According to RPBE, IrAl (CsCl prototype), Σ5 (310)[001] symmetric tilt GB, Mo on Al site (area per solute atom of 0.85 nm²) (remark: not checked against measurements) has a min E_seg vs. substitutional solute in bulk IrAl (E_seg < 0: segregation favored) of -1.70 eV.